First-principles data

Crystal & System & Method & Remark & Result \\
\hline
the reaction CH4* → CH3* + H* on Si-terminated tetragonal MoSi2(112) precovered with 6.5 CH3 per nm² & 1.24 nm² cell & harmonic transition-state theory on optB88-vdW//rev-vdW-DF2 & the same calculation in rev-vdW-DF2 missed its lab check on clean surfaces' barriers; the surface itself rearranges; the layer rearranges into a higher form than its reference, and a lower one may exist; an adsorbed state may be short-lived; the layer has a lower arrangement that the search missed; may include a further rebuilding of the surface & log₁₀(k_−1/s⁻¹), reverse step, per site with θ = 1 for each reacting adsorbate, T = 300 °C 1.1 \\
reaction SiIN(CH$_3$)$_2$* → N(CH$_3$)$_2$* + SiI* on Si/Ti-terminated C54-TiSi$_2$(131) (axes a < b < c) & - & harmonic transition-state theory on rev-vdW-DF2 & this method missed its lab check on barriers; the barrier may be far too high, as the path may not begin at the reactant's lowest pose & log₁₀(k_−1/s⁻¹), reverse step, per site with θ = 1 for each reacting adsorbate, T = 300 °C -1.3 \\
bond-breaking step CH$_3$CH$_2$I* → CH$_3$CHI* + hydrogen adatom on rhodium (111) with a preadsorbed CO density of 9.9 nm⁻² & periodic surface cell of 1.01 square nanometres & harmonic transition-state theory on rev-vdW-DF2 & this method missed its lab check on clean surfaces' barriers; the layer rearranges into a higher form than its reference, and a lower one may exist; an adsorbed state may be short-lived & log₁₀(k_−1/s⁻¹), reverse step, per site with θ = 1 for each reacting adsorbate, T = 300 °C 8.8 \\
reaction H2* → 2 H* on Al/Sc-terminated Al3Sc(111) precovered with 16.4 Al per nm² & periodic surface cell of 1.16 square nanometres & harmonic transition-state theory on optB88-vdW//rev-vdW-DF2 & the same calculation in rev-vdW-DF2 missed its lab check on clean surfaces' barriers; the surface itself rearranges & log₁₀(k_−1/s⁻¹), reverse step, per site with θ = 1 for each reacting adsorbate, T = 300 °C -1.7 \\
surface reaction SiH$_2$Cl$_2$(ads) → SiHCl$_2$(ads) + H(ads) on Co/Si-terminated CoSi(100) initially covered with CH$_2$CHCH$_2$ at 3.4 per nm² & periodic surface cell of 1.17 square nanometres & harmonic transition-state theory on RPBE//rev-vdW-DF2 & the layer rearranges into a higher form than its reference, and a lower one may exist & log₁₀(k_−1/s⁻¹), reverse step, per site with θ = 1 for each reacting adsorbate, T = 300 °C 12.6; log10 of the reactive sticking coefficient at 300 °C, neglecting site blocking by the layer -11.9 \\
the reaction N2O* → NO* + N* on Mo(110) precovered with 2.3 (Cp) per nm² & 1.75 nm² cell & harmonic transition-state theory on r²SCAN+rVV10//rev-vdW-DF2 & the same calculation in rev-vdW-DF2 missed its lab check on clean surfaces' barriers & log₁₀(k_−1/s⁻¹), reverse step, per site with θ = 1 for each reacting adsorbate, T = 300 °C -10.4; log10 of the reactive sticking coefficient at 300 °C, neglecting site blocking by the layer 0.0 \\
Si$_2$H$_6$* + Cl* → SiH$_3$SiH$_2$* + HCl* at the Si-terminated (110) facet of Mo$_3$Si with 8.9 Cl per nm² already preadsorbed & periodic surface cell of 1.35 square nanometres & harmonic transition-state theory on RPBE//rev-vdW-DF2 & the layer rearranges into a higher form than its reference, and a lower one may exist; the barrier may be too high, as the path starts above the reactants' lowest state; the surface itself rearranges & log₁₀(k_−1/s⁻¹), reverse step, per site with θ = 1 for each reacting adsorbate, T = 300 °C -5.1 \\
the reaction NiCl2* → NiCl* + Cl* on Al/Ni-terminated NiAl(110) precovered with 12.8 Al per nm² & 0.94 nm² cell & harmonic transition-state theory on optB88-vdW//rev-vdW-DF2 & the same calculation in rev-vdW-DF2 missed its lab check on clean surfaces' barriers; the surface itself rearranges & log₁₀(k_−1/s⁻¹), reverse step, per site with θ = 1 for each reacting adsorbate, T = 300 °C 7.6 \\
bond-breaking step CH$_3$OH* → CH$_3$O* + hydrogen adatom on iridium (211) with a preadsorbed CO density of 9.1 nm⁻² & periodic surface cell of 1.09 square nanometres & harmonic transition-state theory on RPBE//rev-vdW-DF2 & - & log₁₀(k_−1/s⁻¹), reverse step, per site with θ = 1 for each reacting adsorbate, T = 300 °C 11.0 \\
reaction Ni(tmeda)Cl* + AlH(CH3)2Cl* → Ni(tmeda)(CH3)Cl* + AlH(CH3)Cl* on Al-terminated Ni2Al3(10-11) & tmeda: tetramethylethylenediamine & harmonic transition-state theory on rev-vdW-DF2 & this method missed its lab check on barriers; a bond is so stretched that an adsorbate may be little more than its pieces; the barrier may be far too high, as the path may not begin at the reactant's lowest pose & log₁₀(k_−1/s⁻¹), reverse step, per site with θ = 1 for each reacting adsorbate, T = 300 °C 0.0 \\
reaction Co(tmeda)Cl2* + BH2* → Co(tmeda)Cl* + BH2Cl* on Co(0001) & tmeda: tetramethylethylenediamine & harmonic transition-state theory on RPBE//rev-vdW-DF2 & a pose with a barely broken bond is lower; the barrier may be far too high, as the path may not begin at the reactant's lowest pose; the path's real top is probably higher; only an estimate, as no saddle converged; further bonds break past the saddle & log₁₀(k_−1/s⁻¹), reverse step, per site with θ = 1 for each reacting adsorbate, T = 300 °C -1.9 \\
the reaction SiH2I2* → SiHI2* + H* on Ni/Si-terminated NiSi(111) precovered with 1.9 Me-amd per nm² & 1.54 nm² cell, Me-amd: N,N'-dimethylacetamidinate & harmonic transition-state theory on RPBE//rev-vdW-DF2 & the layer rearranges into a higher form than its reference, and a lower one may exist; the search may have missed a lower arrangement of the layer; getting through the layer probably has a higher barrier; only an estimate, as no saddle converged & log₁₀(k_−1/s⁻¹), reverse step, per site with θ = 1 for each reacting adsorbate, T = 300 °C -3.9; log10 of the reactive sticking coefficient at 300 °C, neglecting site blocking by the layer -12.4 \\